otherwise clean silicon(001)-2×1 with one arsenic atom bonded to the first atom as its dimer partner, reaction Cl* + H* → HCl(g) (recombinative desorption) at neighbouring atoms of two dimers in one row (Si-Cl and Si-H), 2.36 nm² surface cell | RPBE//r2SCAN+rVV10 (remark: r2SCAN+rVV10 missed its lab check on barriers; the saddle may be that of another motion) | forward reaction barrier, Ea,fwd 2.74 eV
a-InGaZnO4 (cooling rate 3 K/ps), In atom (bonded to 6 O at 2.04 to 2.43 Å), quenched structure 5, no defects | r2SCAN with semicore states (remark: such values missed their lab check, which had only other elements; a learned potential made the glass) | nuclear quadrupole interaction constant C_Q(¹¹⁵In) -306 MHz
the gas-phase dissociative electron attachment e⁻ + MoCpCl(CO)2 → MoCl(CO)2 + Cp⁻ | PBE0-D3(BJ)//ωB97X-D3(BJ) (remark: not checked against measurements; a ground state's spin is unsure) | 0 K thermochemical threshold energy 2.18 eV
bare Cu(111), reaction Ru(EtCp)2 → C14H17Ru* + H* (by C-H scission; Ru(EtCp)2 = bis(ethylcyclopentadienyl)ruthenium) at a full inhibitor layer of methanesulfonic acid (bound by MeSO3H → CH3SO3* + ½ H2; 5.4 per nm²), less one molecule per cell,, 1.48 nm² cell | rev-vdW-DF2//r2SCAN+rVV10 (remark: not checked against measurements; the inhibitors move aside, over an unknown barrier; the reference layer relaxed to a lower form) | ΔETS (vs. separated reactants) 1.19 eV | barrier height measured from the adsorbed state 1.91 eV | TS energy on the inhibited surface relative to that on the uninhibited surface, each at its best site 0.85 eV | reaction energy from the separated reactants to the adsorbed products 0.69 eV
the first intermediate in the aqueous cleavage of the Si-N bond of Si(NH2)2F-N(SiH3)2 (a cluster model of silicon nitride) by water, 3 further explicit waters, in pure water, associative path; at this point: adduct | ωB97M-V/SMD//B3LYP-D4 | Wiberg bond order between the central Si and the leaving N 0.71 | IAO partial charge of the central Si 1.79 e | IAO charge on the leaving N -1.33 e | new-bond Si–O Wiberg index 0.28
Si(100)-(2×1), with one OH and one H on each dimer, and every OH on the same side of the row, In atom (bonded to 3 C, and to O of the surface) of intact adsorbed InMe3, coverage 0.85 per nm² | r2SCAN ΔSCF on r2SCAN+rVV10 geometries (remark: its lab check passed, but had no case like this; its calibration, in a metal, may not carry over) | In 3d5/2 XPS peak position on a binding-energy scale zeroed at the adsorbate-free surface's vacuum level and calibrated with one measured line 448.42 eV
amorphous In-Zn oxide (In:Zn = 1:1), O atom (bonded to 4 Zn; 2.84 Å from the defect) at an O vacancy holding one H (charge +1; as H on metal; the missing O was bonded to 1 In and 3 Zn; nearest metals Zn at 1.9 Å, Zn at 2.0 Å, Zn at 2.1 Å, Zn at 2.7 Å and In at 3.0 Å) | HSE06 on r2SCAN geometries (remark: such values missed their lab check; a learned potential made the glass; includes a lasting rearrangement of the glass) | NQCC C_Q for ¹⁷O -2.11 MHz
the reaction CH3NH2* → CH2NH2* + H* on Si-terminated C54-TiSi2(111) | r2SCAN+rVV10//rev-vdW-DF2 (remark: the same calculation in rev-vdW-DF2 missed its lab check; the barrier may be too low, as DFT didn't follow the whole path) | Ea from the adsorbed reactant 1.44 eV | transition-state energy relative to the gas-phase reactant 0.50 eV
N on O's site in amorphous In-Ga-Zn oxide (In:Ga:Zn = 2:1:3), mean over sites | DD-PBE0 (remark: a learned potential made the glass; not checked against measurements, and a related check on crystals missed; the sites that gave a value needn't be typical) | energy change on filling the oxygen vacancy from ½N2 (charge 0 before and -1 after, Fermi level at the conduction band edge, negative if favourable) 0.48 eV | energy change on filling the oxygen vacancy from ½N2 (charge +2 before and -1 after, Fermi level at the conduction band edge, negative if favourable) 0.06 eV
splitting of SiH3SiHSiH3* into SiH3SiH* + SiH3* on the mixed cobalt/silicon-terminated CoSi2(110) surface | harmonic transition-state theory on r2SCAN+rVV10//rev-vdW-DF2 (remark: the same calculation in rev-vdW-DF2 missed its lab check on barriers; an adsorbate has partly split; the barrier may be far too high, as the path may not begin at the reactant's lowest pose; no saddle, as the path falls straight to the products) | lg(k_fwd/s⁻¹) at 200 °C 3.7 | lg(k_fwd/s⁻¹) at 300 °C 5.4 | lg(k_fwd/s⁻¹) at 400 °C 6.6
Ru(CH3C(O)CHC(CH2)O)(acac)(CO)2 adsorbed on Ru(0001) precovered with 15.7 Si per nm², 1.59 nm² cell, acac: acetylacetonate | rev-vdW-DF2 (remark: an adsorbed state may be short-lived; the search may have missed a lower arrangement of the layer) | shortest Ru–Si bond length between adsorbate and surface 2.45 Å | shortest C–Si bond length between adsorbate and surface 1.92 Å | shortest O–Si bond length between adsorbate and surface 1.66 Å | largest C-C bond length inside the adsorbate 1.51 Å | largest Ru-O bond length inside the adsorbate 2.27 Å | largest C-O bond length inside the adsorbate 1.51 Å
amorphous phase of In-Ga-Zn-O with 10:1:1 cation stoichiometry, O atom (bonded to 4 In; 3.03 Å from the defect) at an O vacancy holding one H (charge -1; as H on metal; the missing O was bonded to 3 In; nearest metals Ga at 1.6 Å, In at 2.1 Å, In at 2.1 Å, In at 2.2 Å and In at 3.9 Å) | HSE06 on r2SCAN geometries (remark: such values missed their lab check; a learned potential made the glass; it may ionize in a larger cell; metals trap two of the electrons, and in HSE06 such forms are almost never as stable as charge +1) | NQCC C_Q for ¹⁷O 2.90 MHz
orthorhombic HfGe2 (hafnium germanide) in Cmcm, at the r2SCAN equilibrium geometry, lattice constants ordered c < a < b | DFT-PBEsol | Fermi velocity averaged over the Fermi surface 6.47 ×10⁵ m/s
4H-SiC in P63mc, S on Si's site, on the quasi-cubic site of Si, net spin 0 μB at charge 0 and 1 μB at charge -1, in a metastable form at charge 0 | HISS | mass-weighted displacement ΔQ between charge states 0 and -1 0.87 amu^½ Å | ΔR_max between charge states 0 and -1 0.12 Å
AlH3(N(CH3)3)* → AlH3* + N(CH3)3* on the Mo(110) surface | rev-vdW-DF2 (remark: the barrier may be too low, as DFT didn't follow the whole path; it probably has a faster way to split) | TS Al···N distance (bond cleavage) 3.16 Å | TS imaginary mode frequency with a frozen slab (absolute value) 49 cm-1 | Bader charge on the adsorbate in the transition state (net) -0.14 e | ZPE correction to Ea,fwd -0.10 eV
gaseous Ga(SH)⁻, doublet, anion of: (sulfanyl)gallium | ωB97X-D3(BJ) | ZPE 0.216 eV
gaseous LiBr, name: lithium bromide | ωB97X-D3(BJ) | ZPE 0.036 eV | harmonic frequency 581 cm-1
GaAs (gallium arsenide), Ru interstitial, most stable geometry for each charge state | DFT-HSE06 | ε(+1/0) − E_VBM at ΔV/V = -1.5% (hydrostatic) 0.608 eV | ε(+1/0) − E_VBM at ΔV/V = +1.5% (hydrostatic) 0.579 eV | Ev-referenced +1/0 charge-state transition energy at -2% biaxial strain in the (001) plane, most favourable orientation 0.679 eV | Ev-referenced +1/0 charge-state transition energy at +2% biaxial strain in the (001) plane, most favourable orientation 0.512 eV | (+1/0) charge transition level above the VBM at -1% strain under uniaxial stress along [110], most favorable defect orientation 0.574 eV | (+1/0) charge transition level above the VBM at +1% strain under uniaxial stress along [110], most favorable defect orientation 0.572 eV
gaseous MgCl(NEt2), name: chloro(diethylamido)magnesium | ωB97M-V//ωB97X-D3(BJ) (remark: not checked against measurements) | vertical ionization potential 7.66 eV | IP_ad 7.40 eV | EA_ad 0.44 eV | vertical detachment energy of the anion 1.37 eV
pseudomorphic V film on Ni(100), film thickness of 2 monolayers | r2SCAN+rVV10 | vacuum level relative to the Fermi level 5.25 eV | shortest distance between the first layer and substrate Ni atoms 2.57 Å | Bader charge per atom in the first layer 0.47 e | abs(ms) per atom in the topmost layer, Hirshfeld partitioning 0.15 Bohr magnetons | surface-layer d-band centre with respect to the Fermi level 0.76 eV
wurtzite GaN with substitutional Mg (4.17% of cations) and substitutional O (4.17% of anions), fully relaxed, one Ga46Mg2N46O2 SQS, uniform switching through the layered hexagonal (P6_3/mmc) structure | DFT-r2SCAN (remark: the same calculation in r2SCAN+rVV10 missed its lab check; real films switch at far lower fields) | intrinsic coercive field from max. dE/dP along the path, forward switching 38.3 MV/cm | intrinsic coercive field for backward switching, from the steepest slope of the energy path 38.2 MV/cm
a-Si3N4 with 4.3 NH2/nm² and 4.3 NH/nm², bis(ethylcyclopentadienyl)ruthenium adsorbed on a full inhibitor layer of CF3COOH (bound by CF3COOH + NH2* → C2O2F3* + NH3; 3.4 per nm²), less one molecule per cell,, 1.16 nm² supercell | ωB97M-V//r2SCAN+rVV10 (remark: not checked against measurements; one patch of a glass that a learned potential made; the slab has a lower form) | molecular adsorption energy, E(surface + molecule) − E(surface) − E(molecule) -0.98 eV
tetragonal (P42/nmc) ZrO2 with Gd on 6.25% of the cation sites and Ta on 6.25% of the cation sites, stress-free, one quasi-random Zr28Gd2Ta2O64 cell | DFT-PBEsol (remark: the same calculation in r2SCAN+rVV10 missed its lab check) | relative energy with respect to the ferroelectric Pca2_1 phase 14.9 meV per formula unit
amorphous In-Ga mixed oxide with a molar In-to-Ga ratio of 1:1, O atom (bonded to 3 In; 3.49 Å from the defect) at an O vacancy (charge +2; the missing O was bonded to 3 In; nearest metals In at 1.9 Å, In at 2.3 Å, In at 2.4 Å, In at 3.1 Å and Ga at 3.2 Å) | LAK on r2SCAN geometries (remark: such values missed their lab check; a learned potential made the glass) | NQCC C_Q for ¹⁷O 5.20 MHz